With GLLB-SC, we obtain for a two-dimensional (2D) nanosheet of Mo2 S3 Te1 (space group Cm) (2 monolayers) a theoretical band-gap energy of 1.64 eV. Calculations on the (11-20) surface plane of LaYO$_3$ (lanthanum yttrium oxide) (space group P3m1) (thickness t = 3.8 Å) with HSE06@PBE yield a theoretical band-gap energy of 4.30 eV. Calculations on Hf2 S2 Se2 Te2 Zr1 (space group C2) with LDA (remark: doubtful: the gap is so narrow that the bands may be crossed or inverted) yield a theoretical band-gap energy of 0.07 eV. With PBE, we obtain for ferroelectric lithium niobate (space group R3c) a theoretical band-gap energy of 3.48 eV. In experiments on LiNbO3 (R3c), the optical gap is 3.8 eV (single crystal, onset of fundamental absorption, approximate). With HSE06@PBE, we obtain for a two-dimensional (2D) nanosheet of Al1 Ga1 Te2 (space group P3m1) (2 monolayers) a theoretical band-gap energy of 1.63 eV. Calculations on Al1 Cu2 Ni1 (110) (space group F-43m) (thickness t = 10.1 Å) with PBE yield a theoretical band-gap energy of 0.00 eV. With PBE+D3(BJ), we obtain for Ge3 Sn1 (11-20) (space group R3m) (slab thickness 6.4 Å, H-passivated) a theoretical band-gap energy of 1.00 eV. Calculations on cubic spinel germanium nitride with PBEsol yield a theoretical band-gap energy of 2.13 eV. Calculations on Mo1 O1 S3 W1 (space group Amm2) with PBEsol yield a theoretical band-gap energy of 0.00 eV. Calculations on Cd1 O2 Pd1 (110) (space group Pmna) (thickness t = 7.0 Å) with r2SCAN yield a theoretical band-gap energy of 0.65 eV. Calculations on the (10-10) surface plane of LuF$_3$ (lutetium fluoride) (space group P-3m1) (thickness t = 10.1 Å) with revPBE yield a theoretical band-gap energy of 6.88 eV. With rVV10, we obtain for a two-dimensional (2D) nanosheet of AuI (gold(I) iodide) (space group P4$_2$/ncm) (3 monolayers) a theoretical band-gap energy of 1.30 eV. Calculations on monoclinic sodium nickel oxide (100) (thickness t = 5.0 Å) with r2SCAN yield a theoretical band-gap energy of 0.32 eV. With LDA, we obtain for the (010) surface of IrPtSi2 (space group Pmc21) (6.1 Å film) a theoretical band-gap energy of 0.00 eV. Calculations on the (100) surface of Ca2MgPdZn (space group Imm2) (4.4 Å film) with PBEsol yield a theoretical band-gap energy of 0.00 eV. Calculations on a (11-20) film of TiS (about 11 Å thick, with Te for the outermost S) with LDA yield a theoretical band-gap energy of 0.00 eV. With PBE+D3(BJ), we obtain for a two-dimensional (2D) nanosheet of Sc2 Se1 Te2 (space group R-3m) (thickness 1 layer) (remark: doubtful: the gap is so narrow that the bands may be crossed or inverted) a theoretical band-gap energy of 0.12 eV. Calculations on Ge2 Pb2 S1 Se1 Te2 (space group Pmm2) with optB88-vdW yield a theoretical band-gap energy of 0.31 eV. Calculations on Al1 In1 N2 (11-20) (space group P3m1) (thickness t = 8.3 Å) with PBE+D3(BJ) yield a theoretical band-gap energy of 1.03 eV. As measured, Al0.5In0.5N (alloy, wurtzite, P63mc) has an optical gap of 2.56 eV (film, sputtered on sapphire, degenerate n-type 10^20-10^21 cm-3, Burstein-Moss shifted). With PBE, we obtain for Co1 Ni1 Si4 (100) (space group P4/nmm) (thickness t = 7.5 Å) a theoretical band-gap energy of 0.00 eV. Calculations on Al5 Ga1 N6 (space group P31m) with HSE06@PBE yield a theoretical band-gap energy of 5.13 eV. Calculations on Al2 Ni1 Ru1 (space group P4/mmm) with PBEsol yield a theoretical band-gap energy of 0.00 eV. With PBE, we obtain for Ga4 Li2 Pt1 Rh1 (10-10) (space group R-3m) (thickness t = 6.3 Å) a theoretical band-gap energy of 0.00 eV. With PBEsol, we obtain for WC-type zirconium monosulfide (11-20) (thickness t = 5.2 Å) a theoretical band-gap energy of 0.00 eV. In the lab, bulk ZrS (NaCl type, Fm-3m) shows a band gap of 0 eV (a metal, no gap).